Relaxed structures from a DFT study of the reaction Zn(CH3)2(g) → ZnCH3* + CH3* (dissociative adsorption) at two atoms of one trimer (bare As and bare As) on clean InAs(111)B-2×2

They can include metastable forms and reference structures, such as a clean host or a free molecule. Learned potentials proposed many of the starting structures, and made any amorphous part.

A slab (As48C2H24In36Zn), relaxed in r2SCAN+rVV10 with the first 45 atoms held:
111
Lattice="14.8993 0 0 7.4496 12.9031 0 0 0 30" pbc="T T F"
H 3.526 0.086 6
H 5.761 1.204 6
H 13.061 3.011 6
H 10.976 4.388 6
H 13.211 5.505 6
H 5.611 7.312 6
H 18.425 8.689 6
H 5.761 9.806 6
H 13.061 11.613 6
As 4.966 0 6.51
As 12.416 4.301 6.51
As 4.966 8.602 6.51
H 12.416 0 7.4
H 1.242 2.151 7.4
H 8.691 2.151 7.4
H 4.966 4.301 7.4
H 8.691 6.452 7.4
H 16.141 6.452 7.4
H 12.416 8.602 7.4
H 8.691 10.753 7.4
H 16.141 10.753 7.4
In 4.966 0 9.15
In 12.416 0 9.15
In 1.242 2.151 9.15
In 8.691 2.151 9.15
In 4.966 4.301 9.15
In 12.416 4.301 9.15
In 8.691 6.452 9.15
In 16.141 6.452 9.15
In 4.966 8.602 9.15
In 12.416 8.602 9.15
In 8.691 10.753 9.15
In 16.141 10.753 9.15
As 0 0 10.028
As 7.45 0 10.028
As 3.725 2.151 10.028
As 11.175 2.151 10.028
As 7.45 4.301 10.028
As 14.899 4.301 10.028
As 3.725 6.452 10.028
As 11.175 6.452 10.028
As 7.45 8.602 10.028
As 14.899 8.602 10.028
As 11.175 10.753 10.028
As 18.624 10.753 10.028
In 14.809 0.004 12.631
In 7.363 4.302 12.628
In 14.811 8.6 12.626
In 7.432 -0.001 12.705
In 11.242 2.1 12.662
In 3.794 2.199 12.657
In 14.879 4.299 12.705
In 3.787 6.403 12.656
In 11.239 6.5 12.658
In 7.43 8.603 12.704
In 11.241 10.707 12.656
In 18.688 10.805 12.661
As 2.476 0.002 13.183
As 9.929 4.298 13.188
As 17.377 8.604 13.183
As 9.936 0.001 13.617
As 2.491 4.298 13.596
As 9.94 8.606 13.596
As 13.673 2.148 13.679
As 6.227 2.155 13.664
As 6.218 6.448 13.659
As 13.671 6.454 13.663
As 13.674 10.746 13.66
As 6.223 10.757 13.667
In 2.483 0.006 15.718
In 9.935 4.296 15.724
In 17.378 8.606 15.718
In 6.109 2.338 16.342
In 2.7 4.295 16.287
In 6.089 6.27 16.334
In 13.549 6.633 16.34
In 10.149 8.611 16.287
In 13.553 10.561 16.334
In 21.02 10.91 16.347
In 17.572 12.897 16.317
In 13.566 1.984 16.364
As 8.744 6.361 16.838
As 1.322 2.042 16.905
As 8.757 2.27 16.917
As 12.279 4.309 16.923
As 16.207 6.545 16.856
As 19.724 8.598 16.907
As 16.197 10.629 16.906
As 8.77 10.87 16.899
As 12.302 12.897 16.864
As 4.951 4.301 17.613
As 12.4 8.599 17.614
As 19.856 12.894 17.585
As 9.176 5.621 19.122
As 16.655 7.298 19.137
As 11.425 12.886 19.142
As 1.84 1.258 19.171
As 9.167 3.13 19.18
As 11.334 4.382 19.185
As 18.796 8.574 19.175
As 16.618 9.789 19.172
As 9.252 11.665 19.168
H 9.541 0.028 19.619
H 13.812 2.48 19.613
Zn 11.789 1.059 20.304
C 10.136 0.085 20.536
C 13.468 1.99 20.529
H 14.234 1.264 20.819
H 17.823 11.962 20.836
H 9.506 0.523 21.314
H 13.414 2.75 21.312

A slab (As48C2H24In36Zn), relaxed in r2SCAN+rVV10 with the first 45 atoms held:
111
Lattice="14.8993 0 0 7.4496 12.9031 0 0 0 30" pbc="T T F"
H 3.526 0.086 6
H 5.761 1.204 6
H 13.061 3.011 6
H 10.976 4.388 6
H 13.211 5.505 6
H 5.611 7.312 6
H 18.425 8.689 6
H 5.761 9.806 6
H 13.061 11.613 6
As 4.966 0 6.51
As 12.416 4.301 6.51
As 4.966 8.602 6.51
H 12.416 0 7.4
H 1.242 2.151 7.4
H 8.691 2.151 7.4
H 4.966 4.301 7.4
H 8.691 6.452 7.4
H 16.141 6.452 7.4
H 12.416 8.602 7.4
H 8.691 10.753 7.4
H 16.141 10.753 7.4
In 4.966 0 9.15
In 12.416 0 9.15
In 1.242 2.151 9.15
In 8.691 2.151 9.15
In 4.966 4.301 9.15
In 12.416 4.301 9.15
In 8.691 6.452 9.15
In 16.141 6.452 9.15
In 4.966 8.602 9.15
In 12.416 8.602 9.15
In 8.691 10.753 9.15
In 16.141 10.753 9.15
As 0 0 10.028
As 7.45 0 10.028
As 3.725 2.151 10.028
As 11.175 2.151 10.028
As 7.45 4.301 10.028
As 14.899 4.301 10.028
As 3.725 6.452 10.028
As 11.175 6.452 10.028
As 7.45 8.602 10.028
As 14.899 8.602 10.028
As 11.175 10.753 10.028
As 18.624 10.753 10.028
In 14.812 0 12.628
In 7.357 4.297 12.629
In 14.809 8.605 12.625
In 7.433 0.002 12.709
In 11.24 2.096 12.66
In 3.797 2.198 12.658
In 14.881 4.299 12.704
In 3.79 6.404 12.658
In 11.238 6.498 12.656
In 7.428 8.605 12.704
In 11.244 10.706 12.657
In 18.687 10.807 12.658
As 2.48 0.001 13.183
As 9.925 4.296 13.18
As 17.376 8.605 13.178
As 9.937 0.001 13.621
As 2.491 4.298 13.597
As 9.94 8.604 13.591
As 13.673 2.145 13.667
As 6.224 2.153 13.681
As 6.223 6.448 13.662
As 13.672 6.457 13.655
As 13.674 10.749 13.667
As 6.219 10.757 13.664
In 2.489 0.002 15.718
In 9.932 4.3 15.714
In 17.38 8.608 15.712
In 13.56 1.96 16.344
In 2.696 4.295 16.288
In 6.095 6.274 16.337
In 13.555 6.64 16.328
In 10.147 8.609 16.28
In 13.554 10.565 16.344
In 20.993 10.934 16.341
In 17.597 12.9 16.323
In 6.095 2.337 16.365
As 1.315 2.035 16.896
As 8.759 2.266 16.908
As 12.296 4.307 16.872
As 8.758 6.354 16.862
As 16.208 6.552 16.857
As 19.726 8.603 16.9
As 16.203 10.636 16.903
As 8.748 10.859 16.862
As 12.287 12.895 16.907
As 12.41 0 17.627
As 4.943 4.314 17.618
As 12.397 8.598 17.609
As 11.409 4.362 19.145
As 9.245 5.612 19.138
As 16.66 7.307 19.136
As 9.19 11.627 19.139
As 1.765 1.221 19.165
As 9.253 3.125 19.151
As 18.805 8.576 19.168
As 16.633 9.797 19.167
As 11.356 12.851 19.171
H 5.877 2.287 19.891
H 17.388 12.74 19.959
C 9.519 0.041 20.949
Zn 7.913 1.097 20.852
C 6.269 2.098 20.895
H 6.442 3.074 21.357
H 16.803 11.987 21.448
H 10.282 0.588 21.511
H 5.491 1.586 21.465

A slab (As48C2H24In36Zn), relaxed in r2SCAN+rVV10 with the first 45 atoms held:
111
Lattice="14.8993 0 0 7.4496 12.9031 0 0 0 30" pbc="T T F"
H 3.526 0.086 6
H 5.761 1.204 6
H 13.061 3.011 6
H 10.976 4.388 6
H 13.211 5.505 6
H 5.611 7.312 6
H 18.425 8.689 6
H 5.761 9.806 6
H 13.061 11.613 6
As 4.966 0 6.51
As 12.416 4.301 6.51
As 4.966 8.602 6.51
H 12.416 0 7.4
H 1.242 2.151 7.4
H 8.691 2.151 7.4
H 4.966 4.301 7.4
H 8.691 6.452 7.4
H 16.141 6.452 7.4
H 12.416 8.602 7.4
H 8.691 10.753 7.4
H 16.141 10.753 7.4
In 4.966 0 9.15
In 12.416 0 9.15
In 1.242 2.151 9.15
In 8.691 2.151 9.15
In 4.966 4.301 9.15
In 12.416 4.301 9.15
In 8.691 6.452 9.15
In 16.141 6.452 9.15
In 4.966 8.602 9.15
In 12.416 8.602 9.15
In 8.691 10.753 9.15
In 16.141 10.753 9.15
As 0 0 10.028
As 7.45 0 10.028
As 3.725 2.151 10.028
As 11.175 2.151 10.028
As 7.45 4.301 10.028
As 14.899 4.301 10.028
As 3.725 6.452 10.028
As 11.175 6.452 10.028
As 7.45 8.602 10.028
As 14.899 8.602 10.028
As 11.175 10.753 10.028
As 18.624 10.753 10.028
In 14.809 0.003 12.63
In 7.36 4.302 12.627
In 14.811 8.601 12.626
In 7.43 0 12.704
In 11.245 2.102 12.66
In 3.79 2.2 12.659
In 14.881 4.297 12.707
In 3.789 6.401 12.658
In 11.242 6.504 12.658
In 7.43 8.603 12.705
In 11.239 10.706 12.658
In 18.692 10.802 12.659
As 2.475 0.002 13.186
As 9.928 4.302 13.176
As 17.378 8.602 13.181
As 9.939 0 13.601
As 2.489 4.3 13.607
As 9.939 8.603 13.603
As 13.673 2.146 13.682
As 6.224 2.155 13.663
As 6.22 6.448 13.662
As 13.674 6.455 13.663
As 13.673 10.746 13.661
As 6.225 10.757 13.669
In 2.483 0.005 15.722
In 9.935 4.305 15.711
In 17.385 8.601 15.715
In 6.107 2.335 16.341
In 2.696 4.296 16.304
In 6.093 6.267 16.339
In 13.558 6.643 16.34
In 10.145 8.609 16.298
In 13.556 10.565 16.337
In 21.006 10.934 16.348
In 17.595 12.901 16.294
In 13.561 1.958 16.369
As 1.316 2.039 16.913
As 8.764 2.264 16.882
As 12.293 4.306 16.884
As 8.747 6.347 16.869
As 16.211 6.561 16.886
As 19.735 8.602 16.896
As 16.208 10.641 16.883
As 8.762 10.867 16.894
As 12.299 12.897 16.873
As 4.954 4.298 17.618
As 12.402 8.602 17.616
As 19.844 12.892 17.622
As 11.348 4.354 19.14
As 9.173 5.562 19.145
As 11.415 12.881 19.15
As 1.817 1.242 19.179
As 9.207 3.065 19.153
As 16.662 7.356 19.157
As 18.819 8.604 19.165
As 16.661 9.851 19.156
As 9.249 11.651 19.166
H 13.511 1.731 19.979
H 14.4 3.179 20.474
C 13.766 2.363 20.835
H 14.357 1.76 21.529
Zn 12.168 3.064 21.656
H 9.749 3.097 22.414
H 10.412 4.733 22.425
C 10.639 3.687 22.65
H 10.812 3.609 23.726

A slab (As48C2H24In36Zn), relaxed in r2SCAN+rVV10 with the first 45 atoms held:
111
Lattice="14.8993 0 0 7.4496 12.9031 0 0 0 30" pbc="T T F"
H 3.526 0.086 6
H 5.761 1.204 6
H 13.061 3.011 6
H 10.976 4.388 6
H 13.211 5.505 6
H 5.611 7.312 6
H 18.425 8.689 6
H 5.761 9.806 6
H 13.061 11.613 6
As 4.966 0 6.51
As 12.416 4.301 6.51
As 4.966 8.602 6.51
H 12.416 0 7.4
H 1.242 2.151 7.4
H 8.691 2.151 7.4
H 4.966 4.301 7.4
H 8.691 6.452 7.4
H 16.141 6.452 7.4
H 12.416 8.602 7.4
H 8.691 10.753 7.4
H 16.141 10.753 7.4
In 4.966 0 9.15
In 12.416 0 9.15
In 1.242 2.151 9.15
In 8.691 2.151 9.15
In 4.966 4.301 9.15
In 12.416 4.301 9.15
In 8.691 6.452 9.15
In 16.141 6.452 9.15
In 4.966 8.602 9.15
In 12.416 8.602 9.15
In 8.691 10.753 9.15
In 16.141 10.753 9.15
As 0 0 10.028
As 7.45 0 10.028
As 3.725 2.151 10.028
As 11.175 2.151 10.028
As 7.45 4.301 10.028
As 14.899 4.301 10.028
As 3.725 6.452 10.028
As 11.175 6.452 10.028
As 7.45 8.602 10.028
As 14.899 8.602 10.028
As 11.175 10.753 10.028
As 18.624 10.753 10.028
In 14.806 0.006 12.625
In 7.424 4.294 12.643
In 3.779 6.395 12.649
In 14.815 8.627 12.615
In 18.701 10.795 12.648
In 7.424 0.003 12.701
In 3.797 2.2 12.655
In 11.208 2.154 12.674
In 14.886 4.297 12.7
In 11.205 6.45 12.672
In 7.424 8.607 12.7
In 11.239 10.702 12.654
As 2.475 0.001 13.176
As 17.38 8.602 13.172
As 9.926 4.302 13.472
As 17.394 12.898 13.543
As 2.488 4.294 13.603
As 6.218 6.44 13.616
As 13.675 6.471 13.59
As 9.936 8.593 13.581
As 6.226 2.16 13.651
As 13.661 2.151 13.652
As 6.227 10.76 13.666
As 13.668 10.755 13.666
In 17.379 8.598 15.704
In 9.938 12.9 15.709
In 9.917 4.239 16.078
In 13.586 6.646 16.234
In 17.553 12.898 16.213
In 13.594 1.938 16.322
In 6.11 2.308 16.323
In 2.714 4.306 16.293
In 6.086 6.295 16.272
In 10.154 8.651 16.259
In 13.552 10.552 16.342
In 20.987 10.931 16.341
As 1.334 2.037 16.89
As 12.433 4.314 16.889
As 8.696 6.438 16.931
As 16.215 6.558 16.871
As 19.723 8.606 16.887
As 16.202 10.632 16.867
As 8.745 10.876 16.885
As 12.285 12.885 16.887
As 8.692 2.11 17.019
As 12.356 0.003 17.562
As 4.985 4.311 17.574
As 12.406 8.558 17.578
As 16.649 7.359 19.142
As 16.657 9.854 19.14
As 1.785 1.239 19.158
As 18.812 8.6 19.155
As 9.219 11.647 19.157
As 11.382 12.883 19.157
Zn 9.218 2.113 19.305
As 12.275 4.823 19.274
As 8.392 5.921 19.266
H 12.448 2.256 19.653
H 14.018 3.078 19.805
C 12.956 3.134 20.047
As 10.047 4.708 20.233
H 9.338 0.258 20.995
C 9.59 1.32 21.031
H 12.836 3.183 21.13
H 10.647 1.423 21.278
H 9.002 1.807 21.81

A slab (As48C2H24In36Zn), relaxed in r2SCAN+rVV10 with the first 45 atoms held:
111
Lattice="14.8993 0 0 7.4496 12.9031 0 0 0 30" pbc="T T F"
H 3.526 0.086 6
H 5.761 1.204 6
H 13.061 3.011 6
H 10.976 4.388 6
H 13.211 5.505 6
H 5.611 7.312 6
H 18.425 8.689 6
H 5.761 9.806 6
H 13.061 11.613 6
As 4.966 0 6.51
As 12.416 4.301 6.51
As 4.966 8.602 6.51
H 12.416 0 7.4
H 1.242 2.151 7.4
H 8.691 2.151 7.4
H 4.966 4.301 7.4
H 8.691 6.452 7.4
H 16.141 6.452 7.4
H 12.416 8.602 7.4
H 8.691 10.753 7.4
H 16.141 10.753 7.4
In 4.966 0 9.15
In 12.416 0 9.15
In 1.242 2.151 9.15
In 8.691 2.151 9.15
In 4.966 4.301 9.15
In 12.416 4.301 9.15
In 8.691 6.452 9.15
In 16.141 6.452 9.15
In 4.966 8.602 9.15
In 12.416 8.602 9.15
In 8.691 10.753 9.15
In 16.141 10.753 9.15
As 0 0 10.028
As 7.45 0 10.028
As 3.725 2.151 10.028
As 11.175 2.151 10.028
As 7.45 4.301 10.028
As 14.899 4.301 10.028
As 3.725 6.452 10.028
As 11.175 6.452 10.028
As 7.45 8.602 10.028
As 14.899 8.602 10.028
As 11.175 10.753 10.028
As 18.624 10.753 10.028
In 14.81 0.004 12.631
In 7.363 4.302 12.628
In 14.811 8.6 12.626
In 7.432 -0.001 12.705
In 11.242 2.1 12.662
In 3.794 2.199 12.657
In 14.879 4.299 12.705
In 3.788 6.403 12.656
In 11.239 6.5 12.658
In 7.43 8.603 12.704
In 11.241 10.707 12.656
In 18.688 10.805 12.661
As 2.477 0.002 13.183
As 9.929 4.298 13.188
As 17.376 8.604 13.182
As 9.936 0.001 13.617
As 2.491 4.298 13.596
As 9.94 8.606 13.595
As 13.673 2.148 13.679
As 6.226 2.155 13.664
As 6.218 6.448 13.659
As 13.671 6.453 13.664
As 13.674 10.745 13.66
As 6.223 10.756 13.667
In 2.483 0.006 15.717
In 9.936 4.296 15.724
In 17.378 8.606 15.717
In 6.109 2.338 16.342
In 2.701 4.295 16.287
In 6.09 6.27 16.334
In 13.549 6.633 16.34
In 10.149 8.612 16.287
In 13.553 10.56 16.334
In 21.019 10.91 16.347
In 17.571 12.897 16.317
In 13.567 1.984 16.364
As 8.745 6.362 16.838
As 1.323 2.043 16.905
As 8.757 2.271 16.916
As 12.279 4.308 16.923
As 16.207 6.545 16.856
As 19.724 8.597 16.907
As 16.197 10.629 16.906
As 8.769 10.87 16.899
As 12.302 12.896 16.864
As 4.951 4.301 17.613
As 12.399 8.599 17.613
As 19.855 12.894 17.584
As 9.176 5.622 19.122
As 16.656 7.298 19.137
As 11.425 12.887 19.142
As 1.84 1.259 19.171
As 9.167 3.13 19.179
As 11.334 4.382 19.185
As 18.796 8.574 19.175
As 16.618 9.788 19.172
As 9.252 11.666 19.168
H 9.537 0.025 19.614
H 13.808 2.476 19.612
Zn 11.784 1.057 20.302
C 10.127 0.087 20.533
C 13.465 1.983 20.527
H 14.23 1.254 20.812
H 17.811 11.967 20.842
H 9.495 0.533 21.306
H 13.416 2.74 21.314

A slab (As48C2H24In36Zn), relaxed in r2SCAN+rVV10 with the first 45 atoms held:
111
Lattice="14.8993 0 0 7.4496 12.9031 0 0 0 30" pbc="T T F"
H 3.526 0.086 6
H 5.761 1.204 6
H 13.061 3.011 6
H 10.976 4.388 6
H 13.211 5.505 6
H 5.611 7.312 6
H 18.425 8.689 6
H 5.761 9.806 6
H 13.061 11.613 6
As 4.966 0 6.51
As 12.416 4.301 6.51
As 4.966 8.602 6.51
H 12.416 0 7.4
H 1.242 2.151 7.4
H 8.691 2.151 7.4
H 4.966 4.301 7.4
H 8.691 6.452 7.4
H 16.141 6.452 7.4
H 12.416 8.602 7.4
H 8.691 10.753 7.4
H 16.141 10.753 7.4
In 4.966 0 9.15
In 12.416 0 9.15
In 1.242 2.151 9.15
In 8.691 2.151 9.15
In 4.966 4.301 9.15
In 12.416 4.301 9.15
In 8.691 6.452 9.15
In 16.141 6.452 9.15
In 4.966 8.602 9.15
In 12.416 8.602 9.15
In 8.691 10.753 9.15
In 16.141 10.753 9.15
As 0 0 10.028
As 7.45 0 10.028
As 3.725 2.151 10.028
As 11.175 2.151 10.028
As 7.45 4.301 10.028
As 14.899 4.301 10.028
As 3.725 6.452 10.028
As 11.175 6.452 10.028
As 7.45 8.602 10.028
As 14.899 8.602 10.028
As 11.175 10.753 10.028
As 18.624 10.753 10.028
In 14.813 -0.001 12.628
In 7.357 4.297 12.63
In 14.81 8.606 12.626
In 7.432 0.003 12.709
In 11.24 2.097 12.66
In 3.797 2.199 12.659
In 14.883 4.3 12.704
In 3.79 6.404 12.659
In 11.239 6.498 12.656
In 7.428 8.602 12.704
In 11.243 10.706 12.656
In 18.686 10.807 12.658
As 2.481 0.001 13.182
As 9.925 4.297 13.179
As 17.376 8.605 13.181
As 9.937 0.001 13.62
As 2.492 4.298 13.601
As 9.94 8.603 13.591
As 13.674 2.145 13.664
As 6.224 2.153 13.683
As 6.222 6.447 13.666
As 13.673 6.457 13.654
As 13.673 10.749 13.667
As 6.219 10.756 13.661
In 2.489 0.002 15.717
In 9.932 4.3 15.713
In 17.381 8.608 15.715
In 13.561 1.96 16.34
In 2.697 4.295 16.294
In 6.094 6.271 16.344
In 13.557 6.641 16.328
In 10.148 8.608 16.279
In 13.552 10.566 16.345
In 20.993 10.932 16.337
In 17.6 12.901 16.321
In 6.096 2.334 16.368
As 1.314 2.035 16.895
As 8.76 2.265 16.907
As 12.298 4.307 16.868
As 8.758 6.354 16.863
As 16.209 6.553 16.862
As 19.726 8.603 16.904
As 16.202 10.639 16.901
As 8.747 10.857 16.856
As 12.285 12.894 16.911
As 12.414 -0.001 17.623
As 4.945 4.309 17.626
As 12.397 8.597 17.61
As 9.259 3.124 19.149
As 11.413 4.36 19.142
As 9.25 5.612 19.138
As 16.657 7.316 19.14
As 9.179 11.625 19.135
As 1.754 1.219 19.164
As 18.802 8.585 19.172
As 16.631 9.806 19.166
As 11.345 12.848 19.172
H 6.004 2.124 19.909
H 17.584 12.706 19.92
Zn 8.086 0.998 20.844
C 9.751 0.035 20.918
C 6.391 1.909 20.91
H 10.509 0.648 21.414
H 5.633 1.334 21.445
H 6.509 2.87 21.418
H 17.11 12 21.469

A slab (As48C2H24In36Zn), relaxed in r2SCAN+rVV10 with the first 45 atoms held:
111
Lattice="14.8993 0 0 7.4496 12.9031 0 0 0 30" pbc="T T F"
H 3.526 0.086 6
H 5.761 1.204 6
H 13.061 3.011 6
H 10.976 4.388 6
H 13.211 5.505 6
H 5.611 7.312 6
H 18.425 8.689 6
H 5.761 9.806 6
H 13.061 11.613 6
As 4.966 0 6.51
As 12.416 4.301 6.51
As 4.966 8.602 6.51
H 12.416 0 7.4
H 1.242 2.151 7.4
H 8.691 2.151 7.4
H 4.966 4.301 7.4
H 8.691 6.452 7.4
H 16.141 6.452 7.4
H 12.416 8.602 7.4
H 8.691 10.753 7.4
H 16.141 10.753 7.4
In 4.966 0 9.15
In 12.416 0 9.15
In 1.242 2.151 9.15
In 8.691 2.151 9.15
In 4.966 4.301 9.15
In 12.416 4.301 9.15
In 8.691 6.452 9.15
In 16.141 6.452 9.15
In 4.966 8.602 9.15
In 12.416 8.602 9.15
In 8.691 10.753 9.15
In 16.141 10.753 9.15
As 0 0 10.028
As 7.45 0 10.028
As 3.725 2.151 10.028
As 11.175 2.151 10.028
As 7.45 4.301 10.028
As 14.899 4.301 10.028
As 3.725 6.452 10.028
As 11.175 6.452 10.028
As 7.45 8.602 10.028
As 14.899 8.602 10.028
As 11.175 10.753 10.028
As 18.624 10.753 10.028
In 14.809 0.003 12.63
In 7.36 4.302 12.627
In 14.811 8.601 12.626
In 7.43 0 12.704
In 11.245 2.102 12.66
In 3.79 2.2 12.659
In 14.881 4.297 12.707
In 3.789 6.401 12.658
In 11.242 6.504 12.658
In 7.43 8.603 12.705
In 11.239 10.706 12.658
In 18.692 10.802 12.659
As 2.475 0.002 13.186
As 9.928 4.302 13.176
As 17.378 8.602 13.181
As 9.939 0 13.601
As 2.489 4.3 13.607
As 9.939 8.603 13.603
As 13.673 2.146 13.682
As 6.224 2.155 13.663
As 6.22 6.448 13.662
As 13.675 6.455 13.663
As 13.673 10.746 13.661
As 6.225 10.757 13.668
In 2.483 0.005 15.722
In 9.935 4.305 15.711
In 17.385 8.602 15.715
In 6.107 2.335 16.341
In 2.696 4.296 16.303
In 6.093 6.267 16.339
In 13.558 6.643 16.339
In 10.145 8.609 16.298
In 13.556 10.565 16.337
In 21.006 10.934 16.348
In 17.595 12.901 16.294
In 13.561 1.958 16.368
As 1.316 2.039 16.912
As 8.764 2.264 16.883
As 12.293 4.306 16.883
As 8.747 6.347 16.869
As 16.21 6.561 16.885
As 19.735 8.602 16.896
As 16.208 10.641 16.883
As 8.762 10.867 16.894
As 12.299 12.897 16.873
As 4.954 4.298 17.618
As 12.402 8.602 17.616
As 19.844 12.892 17.622
As 11.349 4.356 19.139
As 9.174 5.563 19.146
As 11.414 12.882 19.15
As 1.816 1.242 19.179
As 9.209 3.065 19.153
As 16.662 7.356 19.157
As 18.819 8.603 19.165
As 16.661 9.851 19.156
As 9.248 11.651 19.166
H 13.494 1.717 19.991
H 14.394 3.164 20.469
C 13.756 2.356 20.841
H 14.346 1.756 21.538
Zn 12.168 3.077 21.661
H 9.743 3.157 22.403
H 10.447 4.775 22.438
C 10.646 3.722 22.652
H 10.808 3.627 23.728
